Within r2SCAN+rVV10, triclinic AgSb2F12 (P-1) is found to have a F2 release energy of 2.52 eV per molecule and a weight fraction released as F2 in the first step of 2.5 %.
trigonal Li2PbF6 (P-31m) was studied in r2SCAN+rVV10, where its F2 release energy equals 3.47 eV per molecule and its weight fraction released as F2 in the first step equals 11.3 %.
Within r2SCAN meta-GGA, Ca2SbF4 (P-3m1) (species: F2) is found to have a F2 release energy of 10.54 eV per molecule and a weight fraction released as F2 in the first step of 13.7 %.
LiCrF5 (C2/c) was studied in r2SCAN+U, where its F2 release energy equals 1.71 eV per molecule and its weight fraction released as F2 in the first step equals 6.2 %.
Within r2SCAN meta-GGA, triclinic SrRhF7 (P-1) is found to have a F2 release energy of 1.28 eV per molecule and a weight fraction released as F2 in the first step of 5.9 %.
rhombohedral LiCrF6 (R-3) was studied in r2SCAN+U, where its F2 release energy equals 1.41 eV per molecule and its weight fraction released as F2 in the first step equals 5.5 %.
tetragonal BiF5 (I4/m) was studied in r2SCAN meta-GGA, where its F2 release energy equals 1.19 eV per molecule and its weight fraction released as F2 in the first step equals 12.5 %.
Within r2SCAN meta-GGA, triclinic AgPbF6 (P-1) is found to have a F2 release energy of 2.16 eV per molecule and a weight fraction released as F2 in the first step of 4.4 %.
cubic Rb2KCuF6 (Fm-3m) was studied in r2SCAN meta-GGA, where its F2 release energy equals 4.20 eV per molecule and its weight fraction released as F2 in the first step equals 4.9 %.
Within r2SCAN meta-GGA, hexagonal AgF3 (P6122) is found to have a F2 release energy of 1.06 eV per molecule and a weight fraction released as F2 in the first step of 3.8 %.
Cs2AgF4 (Cmce) was studied in r2SCAN meta-GGA, where its F2 release energy equals 4.75 eV per molecule and its weight fraction released as F2 in the first step equals 6.3 %.
Within r2SCAN+U, orthorhombic CsCr2F11 (I222) (remark: the crystal is unstable) is found to have a F2 release energy of 1.15 eV per molecule.
Within r2SCAN meta-GGA, Li2RhF6 (P42/mnm) is found to have a F2 release energy of 3.45 eV per molecule and a weight fraction released as F2 in the first step of 8.2 %.
Rb2CrF6 (C2/m) was studied in a search for the first decomposition (r2SCAN+rVV10), in part estimated by learned potentials, where its F2 release energy equals 4.38 eV per molecule and its weight fraction released as F2 in the first step equals 5.6 %.
rhombohedral KRhF6 (R-3) was studied in r2SCAN meta-GGA, where its F2 release energy equals 2.46 eV per molecule and its weight fraction released as F2 in the first step equals 11.1 %.
Within r2SCAN meta-GGA, rhombohedral KPdF6 (R-3) is found to have a F2 release energy of 0.32 eV per molecule and a weight fraction released as F2 in the first step of 7.3 %.
Fr2RbCoF6 (Fm-3m) was studied in r2SCAN+U, where its F2 release energy equals 5.36 eV per molecule and its weight fraction released as F2 in the first step equals 2.7 %.
rhombohedral CaNiF6 (R-3) was studied in r2SCAN meta-GGA, where its F2 release energy equals 1.82 eV per molecule and its weight fraction released as F2 in the first step equals 8.9 %.
tetragonal Rb2CuF6 (I4/mmm) was studied in r2SCAN meta-GGA, where its F2 release energy equals 0.73 eV per molecule and its weight fraction released as F2 in the first step equals 5.5 %.
Within r2SCAN meta-GGA, trigonal RbAgTiF6 (P312) is found to have a F2 release energy of 4.70 eV per molecule and a weight fraction released as F2 in the first step of 2.7 %.
Within r2SCAN meta-GGA, NaGdPd2F8 (I422) is found to have a F2 release energy of 4.23 eV per molecule and a weight fraction released as F2 in the first step of 13.9 %.
Within r2SCAN meta-GGA, rhombohedral ZnPdF6 (R-3) is found to have a F2 release energy of 3.02 eV per molecule and a weight fraction released as F2 in the first step of 6.6 %.
triclinic Mn5(AsF6)2F18 (P-1) was studied in r2SCAN+U, where its F2 release energy equals 2.15 eV per molecule and its weight fraction released as F2 in the first step equals 9.6 %.
orthorhombic CsAg2F7 (Cmce) was studied in r2SCAN meta-GGA (remark: the crystal is unstable), where its F2 release energy equals -2.44 eV per molecule.